Simulation summary

B2 TiRu by HISS => bulk modulus 256 GPa
BaZnCd6 (P4/mmm) by HSE06 hybrid DFT => bulk modulus 38 GPa
YHfPt2 (P4/mmm) by r2SCAN meta-GGA => bulk modulus 144 GPa
monoclinic Pd8 Sb1 Zn2 (C2/m, no. 12) by PET-OMat-S (machine-learned potential) => bulk modulus 141 GPa
tetragonal ordered Mg<sub>0.4</sub>Hg<sub>0.2</sub>Zn<sub>0.4</sub>Se (I-4m2, no. 119) by PET-OMat-S+D3(BJ) (machine-learned potential) => bulk modulus 54 GPa
tetragonal Mn3 Pb1 (P4mm, no. 99) by MACE-MPA-0 (machine-learned potential) (remark: doubtful) => bulk modulus 65 GPa
monoclinic ordered In<sub>0.6</sub>Ga<sub>0.4</sub>As<sub>0.4</sub>Sb<sub>0.6</sub> (C2, no. 5) by PET-MAD-S 1.6 (machine-learned potential) => bulk modulus 49 GPa
hexagonal Cr1 Nb1 Pt6 (P-6m2, no. 187) by MACE-MPA-0 (machine-learned potential) => bulk modulus 234 GPa
orthorhombic Cu3 Ni5 (Cmmm, no. 65) by MACE-MPA-0 (machine-learned potential) => bulk modulus 168 GPa
tetragonal Se4 Si1 Y5 (I4/m, no. 87) by DFT (PBEsol) => bulk modulus 82 GPa
monoclinic B6 Cr1 Ta4 V1 (P2/m, no. 10) by MACE-MPA-0 (machine-learned potential) => bulk modulus 294 GPa
tetragonal Au1 In1 S2 (P4<sub>2</sub>/m, no. 84) by DFT (PBEsol) (remark: doubtful: it relaxed to a cell whose proportions differ from the given one's by over 8%) => bulk modulus 9 GPa